First-principles data

At the DFT-PBE level, MgZn₂Cd₃O₆ (P3m1) shows a density ρ of 5.618 g/cm³, a ⟨d_NN⟩ of 2.045 Å, a lattice parameter a of 3.434 Å, a unit cell dimension c of 17.03 Å, an average distance between Zn and its 4 nearest neighbours of 2.040 Å and an average distance between Cd and its 4 nearest neighbours of 2.193 Å.
According to DFT-PBEsol, As3N5 (Imm2) has a density ρ of 5.385 g/cm³, a ⟨d_NN⟩ of 1.825 Å, a lattice parameter a of 2.854 Å, a cell length b of 13.70 Å, a unit cell dimension c of 4.649 Å and an average distance between As and its 4 nearest neighbours of 1.853 Å.
At the DFT-PBEsol level, Ca₆N₂AsP (Pmn2₁) shows a density ρ of 3.018 g/cm³, a ⟨d_NN⟩ of 2.496 Å, a lattice parameter a of 9.390 Å, a cell length b of 6.645 Å, a unit cell dimension c of 6.603 Å and an average distance between As and its 12 nearest neighbours of 3.333 Å.
According to DFT-PBE, GaSc3B2N6 (Cm) has a density ρ of 3.970 g/cm³, a ⟨d_NN⟩ of 1.782 Å, a lattice parameter a of 11.42 Å, a cell length b of 3.182 Å, a unit cell dimension c of 7.276 Å and a β angle of the conventional unit cell of 101.0 °.
At the DFT-PBE level, K6SO5 (P31m) shows a density ρ of 2.295 g/cm³, a ⟨d_NN⟩ of 2.179 Å, a lattice parameter a of 7.428 Å, a unit cell dimension c of 5.248 Å, a mean nearest-neighbour distance of S of 1.694 Å and a mean nearest-neighbour distance of O of 1.574 Å.
At the DFT-PBEsol level, SnC2Si5 (Amm2) shows a density ρ of 3.735 g/cm³, a ⟨d_NN⟩ of 2.058 Å, a lattice parameter a of 3.725 Å, a cell length b of 6.371 Å, a unit cell dimension c of 10.61 Å and an average distance between C and its 4 nearest neighbours of 2.006 Å.
At the DFT-PBE level, ordered In₀.₇₅Al₀.₂₅P (Cm) shows a density ρ of 4.129 g/cm³, a ⟨d_NN⟩ of 2.480 Å and an average distance between Al and its 4 nearest neighbours of 2.431 Å.
At the DFT (r2SCAN) level, GaAlAsP (Cm) shows a density ρ of 3.897 g/cm³, a ⟨d_NN⟩ of 2.389 Å, a lattice parameter a of 6.821 Å, a cell length b of 11.81 Å, a unit cell dimension c of 6.819 Å and a β angle of the conventional unit cell of 109.5 °.